[DFT-LDA] Heusler Co₂GaMn, neutral Co vacancy (V_Co), 32-atom supercell: electronic DOS in a window of about ±0.4 eV centered on the Fermi energy = 0.869 states/eV per atom, electron spin polarization in an energy window around EF = 53.70 %, total spin moment per cell = 30.37 μ_B, highest spin magnetic moment among all atomic sites = 2.644 μ_B
[PBE+D3(BJ)] BiSbSeTe₂ [#160]: C33 = 47.77 GPa, C44 = 31.35 GPa
[DFT-LDA] N₃TiZr₂ [#71]: electronic DOS in a window of about ±0.4 eV centered on the Fermi energy = 0.389 states/eV per atom
[r2SCAN meta-GGA] tin ditelluride [#141], neutral Sn vacancy (V_Sn), 24-atom supercell: electronic DOS in a window of about ±0.4 eV centered on the Fermi energy = 0.452 states/eV per atom